## Sc3CoNi8 (space group R3m)
DFT-r2SCAN results
nearest-neighbour spacing d(Ni–Ni): 2.36 angstrom
first-neighbor distance r(Sc–Ni): 2.67 angstrom
first-neighbor distance r(Co–Ni): 2.73 angstrom

## YPd6Sn (space group P4/mmm)
DFT-r2SCAN results
maximum ρλ over the transport axes: 25.2 ×10⁻¹⁶ Ω m²